{"formula": "LiBiTi2O6", "sg": "P4/mmm", "case": "in the unit cell of LiBiSn2O6", "xc": "PBE", "mean distance to the nearest neighbour [Å]": 2.186, "mean distance from the Ti site to its 6 nearest neighbours [Å]": 2.040}